{"formula": "(110) surface of molybdenum with a 2×1 superstructure of oxygen in threefold hollows at half-monolayer coverage", "case": "C atom (bonded to 3 H and C) of intact adsorbed RuCpEt(CO)2, at a coverage of 0.89/nm²", "xc": "PBEsol ΔSCF on r²SCAN+rVV10 geometries", "remark": "not checked against measurements", "core-level C 1s binding-energy shift (relative to C bonded to 3 H and C in gaseous RuCpEt(CO)2, after adding the adsorbate-free surface's work function) [eV]": -0.70}
{"formula": "silicon (100) surface (2×1) whose dimers each carry one hydrogen atom and one OH group, with all the groups on the same side of the row", "case": "C atom (in C6H10; bonded to 3 H and C; one of 2 alike) of reacted 3-hexyne (inserted into a surface Si-Si bond), at a coverage of 0.85/nm²", "xc": "r²SCAN ΔSCF on r²SCAN+rVV10 geometries", "remark": "not checked against measurements; other products may be lower", "core-level C 1s binding-energy shift (relative to C bonded to 3 H and C in gaseous hexyne) [eV]": -1.18, "initial-state part of the C 1s shift (relative to C bonded to 3 H and C in gaseous hexyne) [eV]": 0.23, "final-state (screening) part of the C 1s shift (relative to C bonded to 3 H and C in gaseous hexyne) [eV]": -1.41}
{"formula": "OH-terminated α-cristobalite SiO2(101) bearing 4.9 single Si–OH groups per square nanometer", "case": "C atom (in C9H17HfN2; bonded to 3 H and N; one of 4 alike) of the adsorbed product of the step O-H* + HfCp(NMe2)3 → O-Hf(C5H5)(NMe2)2* + HNMe2, at a coverage of 0.61/nm²", "xc": "PBEsol ΔSCF on r²SCAN+rVV10 geometries", "remark": "not checked against measurements; the product may have lower forms", "carbon 1s binding energy relative to that of C bonded to 3 H and one N in cyclopentadienyl tris(dimethylamino)hafnium vapour [eV]": 0.34}
{"formula": "clean TiN(100)", "case": "C atom (bonded to 3 H and N; one of 4 alike) of intact adsorbed SiMe2(NMe2)2, at a coverage of 0.86/nm²", "xc": "r²SCAN ΔSCF on r²SCAN+rVV10 geometries", "remark": "not checked against measurements; the hole is probably overscreened in this small cell", "C 1s core-level shift (CLS) referenced to C with 3 H and one N as neighbors in the free SiMe2(NMe2)2 molecule, with the adsorbate-free substrate's work function added [eV]": -1.20, "final-state (screening) part of the C 1s shift (relative to C bonded to 3 H and N in gaseous SiMe2(NMe2)2, after adding the adsorbate-free surface's work function) [eV]": -2.21}